Cu2ZnSiTe2S2 in C2 by HSE06 -> energy of formation -0.5 eV/atom
HoNiCu4 in Cmmm by r2SCAN -> width of the hyperbolic range of photon energy 0.00 eV, chroma C* 8, lightness L* 85.7, redness a* -2, yellowness b* 8, least plasma energy over polarisations 4.14 eV